Computed values

Li5Tm3Mg2N6 (C2/m)
functional: DFT-r2SCAN
crystallographic density Dx: 6.40 g/cc

EuIr₄B₄ (No. 86)
functional: DFT-r2SCAN
crystallographic density Dx: 13.80 g/cc
formation energy with respect to competing phases: -24 meV atom⁻¹
cohesive energy per atom: 6.74 eV atom⁻¹
electronic DOS g(EF): 0.63 per eV per atom

CaPd₅SiAs₂ (No. 63)
functional: r2SCAN+rVV10
crystallographic density Dx: 7.91 g/cc
formation energy with respect to competing phases: 128 meV atom⁻¹
cohesive energy per atom: 4.55 eV atom⁻¹
electronic DOS g(EF): 0.42 per eV per atom

RbClF₄ (No. 140)
functional: DFT-r2SCAN
crystallographic density Dx: 2.91 g/cc
formation energy with respect to competing phases: 7 meV atom⁻¹
cohesive energy per atom: 2.47 eV atom⁻¹

Na₃LaBr₆ (No. 5)
functional: r2SCAN+rVV10
crystallographic density Dx: 3.63 g/cc
formation energy with respect to competing phases: 57 meV atom⁻¹
cohesive energy per atom: 3.59 eV atom⁻¹

Pt3Bi (Pm-3m)
functional: DFT-PBE
crystallographic density Dx: 18.10 g/cc
formation energy with respect to competing phases: 165 meV atom⁻¹
cohesive energy per atom: 4.76 eV atom⁻¹
electronic DOS g(EF): 0.85 per eV per atom

ZrGa₃Al (No. 123)
functional: DFT-PBE
crystallographic density Dx: 6.02 g/cc
formation energy with respect to competing phases: 29 meV atom⁻¹
cohesive energy per atom: 3.86 eV atom⁻¹
electronic DOS g(EF): 0.31 per eV per atom

dichromium pentafluoride (No. 2)
functional: DFT-r2SCAN
crystallographic density Dx: 3.89 g/cc
formation energy with respect to competing phases: 64 meV atom⁻¹
cohesive energy per atom: 4.52 eV atom⁻¹

CoTiVS4 (P-1)
functional: DFT-r2SCAN
crystallographic density Dx: 4.13 g/cc
formation energy with respect to competing phases: 6 meV atom⁻¹
cohesive energy per atom: 4.89 eV atom⁻¹

RbK₂Au₃As₂ (No. 166)
functional: r2SCAN+rVV10
crystallographic density Dx: 6.89 g/cc
formation energy with respect to competing phases: -14 meV atom⁻¹
cohesive energy per atom: 3.09 eV atom⁻¹

strontium metavanadate (No. 36)
functional: DFT-r2SCAN
crystallographic density Dx: 3.43 g/cc
formation energy with respect to competing phases: 11 meV atom⁻¹
cohesive energy per atom: 5.94 eV atom⁻¹

B1 terbium monoantimonide
functional: DFT-PBE
crystallographic density Dx: 7.74 g/cc
formation energy with respect to competing phases: -220 meV atom⁻¹
electronic DOS g(EF): 0.14 per eV per atom